compound, symmetry, system, method, remark, result
MoP (molybdenum phosphide), P-6m2, "free-standing 1.11 nm thick (0001) film, 7-atomic-layer slab, Mo termination on both surfaces, 300 K, current ∥ [11-20]", PBEsol + non-self-consistent spin-orbit coupling on rescaled r2SCAN geometries, not checked against measurements, ballistic conductance per unit width 9.61 G₀/nm; Sharvin conductance per unit area 0.674 ×10¹⁵ S/m²; ballistic conductance per unit area relative to bulk 1.07; σ/σ_bulk (same constant τ) 0.536
B4 zinc oxide, -, "nitrogen–hydrogen defect pair (N(O)–H(i)), charge 0, atom: O with 4 Zn at 1.97 to 1.99 Å, 2.8 Å from the defect", HSE06 ΔSCF on r2SCAN geometries, such values missed their lab check, O 1s binding energy shift with respect to the pristine bulk -0.09 eV
(321) twin boundary in rutile TiO2, -, -, HSE, "from thin grains and few k-points, so it can be tenths of an eV off; may depend on the cell's size; a lower structure may exist; the boundary is a wide layer", calculated energy gap Eg 3.68 eV; energy of the highest occupied state relative to the bulk valence-band top -0.20 eV; lowest unoccupied state energy referenced to the bulk conduction-band minimum 0.07 eV
reaction Ru(EtCp)2* + H* → Ru(EtCp)* + EtCpH* on Al-terminated RuAl(100), -, EtCpH: 1-ethylcyclopentadiene, rev-vdW-DF2, this method puts whole depositions too far uphill, reaction energy for separately adsorbed reactants and products -1.80 eV
gas-phase protolysis Cu(iPr-amd) + HCl → CuCl + HiPr-amd, -, "HiPr-amd: N,N'-diisopropylacetamidine, iPr-amd: N,N'-diisopropylacetamidinate", r2SCAN-D4//ωB97X-D3(BJ), the same calculation in ωB97M-V missed its lab check on transition metals' reaction enthalpies, reaction enthalpy ΔHr (298 K) -60.1 kJ/mol
the gas-phase dissociative electron attachment e⁻ + WO2H(OiPr) → W(O)H(OiPr)⁻ + O, -, -, r2SCAN-D4//ωB97X-D3(BJ), not checked against measurements, thermochemical threshold at 0 K 6.68 eV
Ru (ruthenium), P63/mmc, Sn on Ru's site at the coherent twin boundary on (10-11), PBEsol on r2SCAN geometries, not checked against measurements, "segregation energy E_seg at the fault-plane site with the smaller atomic volume, negative if segregation is favourable -0.192 eV; segregation energy at the lowest-energy site near the fault (negative = bound) -0.197 eV"
h-BN-like bulk Al0.67Sc0.33N (layers kept flat) with 6.25% of the cations replaced by Zn and 2.08% of the N atoms removed for charge compensation, -, "σ = 0, single SQS configuration, Al29Sc16Zn3N47", GGA-PBEsol, not checked against measurements, energy above the wurtzite phase 44.4 meV per formula unit